Calculated properties

In2GaP2As (I-4m2) / PET-OMat-S (machine-learned potential) / volume: 25.5 Å³ per atom
GaInAlN₃ (gallium indium aluminum nitride) (C2/m) / DFT (PBEsol) / volume: 10.1 Å³ per atom
Ta2NbCo8Al (C2/m) / DFT (PBE) / volume: 12.3 Å³ per atom
zinc-blende Si₀.₅Ge₀.₅ (F4̄3m) / DFT (PBE) / volume: 22.1 Å³ per atom